Calculated properties

Formula & Case & Functional & Remark & Result \\
\hline
gaseous TiCl4(NH3) & name: amminetetrachlorotitanium & G0W0@ωB97X-D3(BJ)//ωB97X-D3(BJ) & not checked against measurements & binding energy of the occupied level numbered 1 from the HOMO, degenerate sets counted once 11.1 eV; binding energy of the occupied level numbered 2 from the HOMO, degenerate sets counted once 11.3 eV; binding energy of the occupied level numbered 3 from the HOMO, degenerate sets counted once 11.5 eV; binding energy of the occupied level numbered 4 from the HOMO, degenerate sets counted once 12.3 eV; binding energy of the occupied level numbered 5 from the HOMO, degenerate sets counted once 12.6 eV; binding energy of the occupied level numbered 6 from the HOMO, degenerate sets counted once 12.9 eV \\
InSb (F-43m) with Sc replacing 3.12% of the In atoms (4.5×10²⁰ cm⁻³) & non-SOC calculation, ordered array of charge-neutral dopants, undoped r2SCAN+rVV10 cell parameters & HSE06 on r²SCAN geometries & not checked against measurements & first moment of the lowest Sc d conduction-band level above the VBM 1.70 eV; minimum energy of the lowest Sc d level in the CB, measured from the valence band maximum 1.70 eV; top of the lowest Sc d-state band in the conduction band, VBM-referenced 1.70 eV; lowest CB Sc d level occupation 0.0 %; Sc weight of the lowest Sc d level in the conduction band 47 % \\